Computed values

- amorphous HfO2 with 6.7 OH/nm², reaction [C3H7O]* + Hf(NMe2)4 → NMe2* + [C3H7O]Hf(NMe2)3 (Hf(NMe2)4 = tetrakis(dimethylamido)hafnium) at a full inhibitor layer of isopropanol (bound by iPrOH + OH* → C3H7O* + H2O; 5.0 per nm²), cell footprint 1.19 nm², gas pressure set to 10 Pa: transition-state theory on optB88-vdW//r2SCAN+rVV10 (remark: not checked against measurements; from a constrained structure, not a true saddle; one patch of a glass that a learned potential made; the separated products may be too high; the top may be a constrained point on the way into the layer; with estimated vibrations) log10(r_net / s⁻¹) per site at 150 °C, competing reactions neglected -28.7, log10(r_net / s⁻¹) per site at 250 °C, competing reactions neglected -24.7, log10(r_net / s⁻¹) per site at 350 °C, competing reactions neglected -21.9